Computed values

GW (G₀W₀@r2SCAN) gives C11H15AgCl2N2O2 (space group P1) a theoretical band gap of 2.7 eV. HSE predicts that ZnPb₂SSe₂ (space group I4mm, #107) has a theoretical band gap of 0.5 eV. HLE16 gives Sc₃Ga₂InN₆ (space group Amm2, #38) a theoretical band gap of 0.8 eV. HSE06+D3(BJ) predicts that Hf₃Te₂ (space group I4/mmm, #139) (ε_[100] = +2.25%, uniaxial) has a theoretical band gap of 0.0 eV. r²SCAN predicts that CuNiLaNaAs₂ (space group P6̄m2, #187) (-1.6% (0001) biaxial strain) has a theoretical band gap of 0.0 eV. HSE predicts that Ag4In3Sb (space group Cmmm) has a theoretical band gap of 0.0 eV. HSEsol+SOC gives Al₃AgHg₄ (space group P4/mmm, #123) a theoretical band gap of 0.0 eV. AM05 gives Al₂MgB₆ (space group P6/mmm, #191) a theoretical band gap of 0.0 eV.